r²SCAN+D3(BJ) run on As2S3 (space group P-1), -1% biaxial strain in the (001) plane finished: mh* (harmonic average over directions) = 1.318 m0, elastic strain energy = 1.049 meV/atom, average in-plane stress (tensile positive) = -0.636 GPa
HSE06+D3(BJ) run on H11 N1 O2 Si4 Te1 (space group Pmn2_1, no. 31) (remark: doubtful) finished: mh* (harmonic average over directions) = 4.117 m0
EV93 run on Zn2HgSe3 (zinc mercury selenide) (space group P1, no. 1) finished: mh* (harmonic average over directions) = 0.503 m0
LDA run on Br1 C1 N1 (space group P4/nmm, no. 129) finished: mh* (harmonic average over directions) = 1.715 m0
LAK run on Ba3ZrTi2O9 (barium zirconium titanium oxide) (space group Cmmm, no. 65), under 6 GPa (remark: doubtful) finished: mh* (harmonic average over directions) = 1.459 m0
PBEsol run on Cd2Hg3ZnS6 (space group Cm) (remark: doubtful: the gap is so narrow that the bands may be inverted) finished: mh* (harmonic average over directions) = 0.144 m0
rSCAN run on As1 In3 P2 (space group I-4m2, no. 119) finished: mh* (harmonic average over directions) = 0.124 m0
LDA run on Tl2SeCl4Br2 (space group I4/mmm) (remark: doubtful) finished: mh* (harmonic average over directions) = 1.264 m0
TASK run on Be1 Mg3 S2 Se2 (space group R3m, no. 160), ε_biax = -2.25% in the (10-10) plane, all other strains zero finished: mh* (harmonic average over directions) = 0.701 m0
LDA run on rhombohedral S (space group R-3) finished: mh* (harmonic average over directions) = 1.781 m0
r2SCAN run on Ca2GeO4 (calcium orthogermanate) (space group I4/mmm, no. 139), under 16 GPa finished: mh* (harmonic average over directions) = 1.219 m0
PBEsol run on Be3 Mg2 S4 Se1 (space group Imm2, no. 44) finished: mh* (harmonic average over directions) = 0.733 m0
r²SCAN+D3(BJ) run on C8H6O4S2W (space group P-1, no. 2), under 3 GPa (remark: doubtful: the cell isn't fully relaxed) finished: mh* (harmonic average over directions) = 3.715 m0
LDA (VWN) run on hexagonal zinc telluride (space group P6_3mc, no. 186) finished: mh* (harmonic average over directions) = 0.189 m0 [measured: ZnTe (zincblende, F-43m): hole mass 0.65 m_e]
r2SCAN run on CaTiO3 (calcium titanate) (space group P4/mbm, no. 127) finished: mh* (harmonic average over directions) = 1.134 m0, median optical excitation energy = 6.270 eV
SCAN+rVV10 run on Ba1 Bi1 Na1 O6 Ti1 (space group F-43m, no. 216), ε_biax = +1% in the (001) plane, all other strains zero (remark: doubtful) finished: mh* (harmonic average over directions) = 1.343 m0
r2SCAN run on SiO2 (space group P1), +1% uniaxial strain along [100] (remark: doubtful) finished: mh* (harmonic average over directions) = 4.633 m0
r2SCAN run on Mg2HfGeO6 (space group R3), +3.6% uniaxial strain along [0001], other dimensions held finished: mh* (harmonic average over directions) = 1.551 m0, elastic strain energy = 9.952 meV/atom, longitudinal stress in uniaxial tension (+) or compression (−) = 8.772 GPa
LDA run on C20H8S2 (space group P2_1/c, no. 14) (remark: doubtful) finished: mh* (harmonic average over directions) = 2.742 m0
PBEsol run on K2S5 (space group C2/m) finished: mh* (harmonic average over directions) = 0.560 m0, GH = 12.39 GPa, E_Hill = 31.20 GPa, Voigt-Reuss-Hill Poisson ratio ν_VRH = 0.259, aggregate compressional wave velocity VP = 4.028 km/s
r2SCAN run on Ag1 Cl1 Ga2 S3 (space group Cm, no. 8) (remark: doubtful) finished: mh* (harmonic average over directions) = 1.045 m0
r2SCAN run on As1 Ba1 O6 V1 (space group P-31m, no. 162) finished: mh* (harmonic average over directions) = 1.380 m0, total energy with respect to the P312-ordered phase = -15.90 meV/atom
r2SCAN run on BaSn2O3 (barium tin oxide) (space group C2/c, no. 15) finished: mh* (harmonic average over directions) = 0.731 m0
r²SCAN+D3(BJ) run on As1 Ca1 I1 Zn1 (space group R-3m, no. 166), +1.8% [1-100]/[0001] shear strain finished: mh* (harmonic average over directions) = 0.318 m0, elastic strain energy = 0.228 meV/atom, shearing stress = 0.138 GPa
PBEsol+D3(BJ) run on Cs3RbK2Sb2 (cesium rubidium potassium antimonide) (space group P3m1, no. 156) (remark: doubtful: the gap is so narrow that the bands may be inverted) finished: mh* (harmonic average over directions) = 1.226 m0
rev-vdW-DF2 run on O2 S1 Se1 Te2 (space group Pm, no. 6) (remark: doubtful: it relaxed to a cell whose proportions differ from the given one's by over 8%) finished: mh* (harmonic average over directions) = 0.565 m0, GH = 19.88 GPa, E_Hill = 49.47 GPa, median optical excitation energy = 3.249 eV, Voigt-Reuss-Hill Poisson ratio ν_VRH = 0.244
PBEsol run on K2ScInO4 (potassium scandium indium oxide) (space group P-6m2, no. 187), ε_biax = +2% in the (0001) plane, all other strains zero (remark: doubtful) finished: mh* (harmonic average over directions) = 1.250 m0
PBEsol run on cubic barium zirconate, biaxially strained by -1% in the (110) plane finished: mh* (harmonic average over directions) = 1.272 m0, elastic strain energy = 2.990 meV/atom, average in-plane stress (tensile positive) = -3.333 GPa
AM05 run on Ca2TiO4 (space group I4/mmm) finished: mh* (harmonic average over directions) = 1.356 m0
optB88-vdW run on SrAg2S2 (strontium silver sulfide) (space group I4/mmm, no. 139) finished: mh* (harmonic average over directions) = 0.558 m0, GH = 17.92 GPa, E_Hill = 49.10 GPa, elastic constant C11 = 106.8 GPa, elastic constant C12 = 45.49 GPa
GFN1-xTB (tight binding) run on 4H-germanium carbide finished: mh* (harmonic average over directions) = 0.569 m0
optB88-vdW run on Ba2SrTi3O9 (space group Cm), +4.5% shear strain between [001] and [100] finished: mh* (harmonic average over directions) = 1.341 m0